DFT results

[HSE06 on r2SCAN geometries] In2O3 with an amorphous structure, In atom (bonded to 5 O; 3.55 Å from the defect) at interstitial H (charge -1; as a hydroxyl; nearest metals In at 2.6 Å, In at 2.7 Å, In at 2.8 Å, In at 2.9 Å and In at 2.9 Å) (remark: such values missed their lab check, which had only other elements; a learned potential made the glass; it may ionize in a larger cell; metals trap two of the electrons, and in HSE06 such forms are almost never as stable as charge +1; includes a lasting rearrangement of the glass): ¹¹⁵In NQCC (C_Q) = 287 MHz
[DFT (r2SCAN)] amorphous oxide with a metal composition of In:Ga:Zn = 2:1:1, In atom (bonded to 6 O; 2.69 Å from the defect) at interstitial H (charge -1; as a hydroxyl; nearest metals In at 2.6 Å, In at 2.7 Å, Zn at 2.8 Å, Ga at 2.8 Å and Zn at 3.2 Å) (remark: such values missed their lab check, which had only other elements; a learned potential made the glass; it may ionize in a larger cell; metals trap two of the electrons, and in HSE06 such forms are almost never as stable as charge +1): ¹¹⁵In NQCC (C_Q) = 287 MHz, quadrupolar asymmetry parameter η_Q = 0.56